Q: What does PBE0-D3(BJ) on r2SCAN+rVV10 geometries give for the reaction Si-CH3 + HF → Si-F + CH4 of one molecule with one Si-CH3 bond in porous organosilicate glass (SiCOH) with two methyl groups to three Si (modelled as Si27C18O45H54) (at one 1.84 Å bond picked for a low transition state, with the attacked Si bonded to O at 1.62, O at 1.62, O at 1.63 and C at 1.84 Å, and the leaving C to H at 1.09, H at 1.09, H at 1.10 and Si at 1.84 Å at angles of 110°, 111° and 111° to the bond) (remark: the glass is a bond-switching model)?
A: The calculated gap of the cell at Γ (before the molecule comes) is 7.70 eV, the calculated gap of the cell at Γ (with the molecule beside it, before it reacts) is 7.75 eV, the calculated gap of the cell at Γ (at the transition state) is 7.64 eV and the calculated gap of the cell at Γ (in the product) is 7.80 eV.

Q: What does PBE0-D3(BJ) on r2SCAN+rVV10 geometries give for the reaction Si-H + H2 → Si-H + H2 of one molecule with one Si-H bond in a-SiCN:H (39 at.% H, Si36N22C28H54) (single site chosen for low TS energy, bond length: 1.48 Å, attacked Si coordination: 1 H + 3 C, leaving H coordination: 1 Si) (remark: the glass is a bond-switching model)?
A: The calculated gap of the cell at Γ (before the molecule comes) is 5.67 eV, the calculated gap of the cell at Γ (with the molecule beside it, before it reacts) is 5.65 eV and the calculated gap of the cell at Γ (in the product) is 5.67 eV.